{"compound": "Pt3Cu2Al3", "space_group": "P4mm", "method": "HSEsol", "DOS near E_F (about ±0.4 eV) [states/eV per atom]": 0.277}
{"compound": "(010) Y2Hf2N3 surface", "space_group": "C2/m", "system": "8.4-Å-thick slab", "method": "HISS", "work function [eV]": 2.94}
{"compound": "ordered TiTa0.5Nb0.5Co6", "space_group": "P4/mmm", "method": "GGA-PBEsol", "DOS near E_F (about ±0.4 eV) [states/eV per atom]": 1.245}
{"compound": "(0001) Fr3As surface", "space_group": "P6_3/mmc", "system": "17.0-Å-thick slab", "method": "GGA-PBEsol", "surface energy [J/m²]": 0.14}
{"compound": "SrInGeH", "space_group": "P3m1", "method": "PET-OMAD-S+D3(BJ) (machine-learned potential)", "elastic stiffness constant C44 [GPa]": 34.70, "polycrystalline Poisson's ratio ν (Hill average)": 0.235, "longitudinal sound velocity v_l (polycrystalline) [km/s]": 3.899, "S-wave velocity of the polycrystalline material [km/s]": 2.294, "Θ_D (elastic) [K]": 278.6}
{"compound": "CsAgTeS3", "space_group": "P2_1/c", "system": "Se atom occupying a S lattice site (site 3 of 3), 1/12 substitution", "method": "r²SCAN", "ΔE_sub [eV]": 0.10}
{"compound": "Mg14InSn", "space_group": "P4/mmm", "system": "Ga substituting for Mg (site 2 of 5), 1 in 28", "method": "GAM", "DOS near E_F (about ±0.4 eV) [states/eV per atom]": 0.409}
{"compound": "(110) YZn4Ga2 surface", "space_group": "Cmmm", "system": "11.6-Å-thick slab", "method": "GGA-PBEsol", "DOS near E_F (about ±0.2 eV) [states/eV per atom]": 0.344}
{"compound": "MgY2AlN", "space_group": "P4/mmm", "method": "HSE06", "DOS near E_F (about ±0.4 eV) [states/eV per atom]": 0.127}
{"compound": "RhAgTe4", "space_group": "P2/m", "method": "GGA-PBEsol", "bulk elastic modulus [GPa]": 45}
{"compound": "Cs2CeI3Br3", "space_group": "P1", "method": "SOGGA", "formation energy [eV/atom]": -1.69}
{"compound": "(100) ordered W0.25Mo0.75C surface", "space_group": "Pmn2_1", "system": "7.2-Å-thick slab", "method": "r²SCAN", "work function [eV]": 4.36}
{"compound": "Si2C", "space_group": "Cm", "system": "N substituting for C (site 3 of 4), 8.33% N", "method": "GFN1-xTB (tight binding)", "DOS near E_F (about ±0.4 eV) [states/eV per atom]": 0.210}
{"compound": "AuB", "space_group": "Fmmm", "method": "MACE-MPA-0 (machine-learned potential)", "remark": "doubtful: it relaxed to a cell whose proportions differ from the given one's by over 8%", "volume per atom [Å3/atom]": 14.6}
{"compound": "ordered ZnSi0.5Ge0.5P1.5Sb0.5", "space_group": "P1", "method": "PET-OMat-S (machine-learned potential)", "volume per atom [Å3/atom]": 21.9}
{"compound": "Zr2Si", "space_group": "I4/mcm", "system": "Mo substituting for Si, 1 in 8", "method": "r2SCAN-L", "remark": "doubtful: it includes the strain energy of another functional's geometry", "ΔE_sub [eV]": 3.08}
{"compound": "(11-20) Ti3WAl2C2 surface", "space_group": "P3m1", "system": "4.5-Å-thick slab", "method": "r²SCAN", "surface energy [J/m²]": 2.66}
{"compound": "aluminum arsenide (AlAs)", "system": "Bi atom occupying an As lattice site, 6.25% Bi substitution", "method": "HSE06", "cell parameter a [Å]": 5.721, "doped-site bond distance d_avg, averaged over the 4 nearest neighbours [Å]": 2.659, "ΔV/V (per-atom volumes) [%]": 2.077}
{"compound": "(001) TaPd2 surface", "space_group": "I4/mmm", "system": "4.2-Å-thick slab", "method": "optPBE-vdW", "work function [eV]": 5.20}
{"compound": "SnSi3O8", "space_group": "Immm", "method": "GGA-PBEsol", "S-wave velocity of the polycrystalline material [km/s]": 5.400, "Θ_D (elastic) [K]": 860.6}
{"compound": "Cu2CdSnS3Se", "space_group": "Cm", "system": "neutral Cu vacancy, 32-atom cell, chemical potentials of the pure elements", "method": "AM05", "remark": "doubtful: it includes the strain energy of another functional's geometry", "defect formation enthalpy ΔH_f [eV]": 0.71}
{"compound": "CrMn2Si", "space_group": "Fm-3m", "method": "r²SCAN", "remark": "doubtful: it includes the strain energy of another functional's geometry", "formation energy [eV/atom]": -0.10}
{"compound": "ZnSnSi2O7", "space_group": "C2/c", "system": "neutral Sn interstitial, 44-atom cell, from the pure elements", "method": "GGA-PBEsol", "defect formation enthalpy ΔH_f [eV]": 3.92}
{"compound": "Mg3Cd3S4Te2", "space_group": "P3m1", "system": "Sb atom occupying a Te lattice site (next to 3 Cd and 1 Mg), 1/8 substitution", "method": "r²SCAN", "cell parameter a [Å]": 4.228, "lattice parameter c [Å]": 21.06, "doped-site bond distance d_avg, averaged over the 4 nearest neighbours [Å]": 2.743, "ΔV/V (per-atom volumes) [%]": -0.265}